{"compound": "V_O + H + F complex near the a-SiO2/a-InGaZnO4 interface", "system": "5.6 Å deep in a-SiO2, measured from interface 1", "method": "hybrid DFT (HSE06)", "remark": "one site in one model; one charge is only metastable; this method missed its lab check", "thermodynamic transition level ε(+2/0) relative to the valence band maximum of amorphous InGaZnO4 [eV]": 3.77}
{"compound": "substitutional N on an O site with added F near the amorphous Al2O3/amorphous InGaZnO4 interface", "system": "6.5 Å deep in a-InGaZnO4, measured from interface 1", "method": "HISS", "remark": "one site in one model; a metastable level in HSE06; the glass itself may hold the carrier; includes a wider rearrangement of the stack; the same calculation in HSE06 missed its lab check", "thermodynamic transition level ε(+1/0) relative to the valence band maximum of amorphous InGaZnO4 [eV]": 2.61, "thermodynamic transition level ε(0/-1) relative to the valence band maximum of amorphous InGaZnO4 [eV]": 3.51}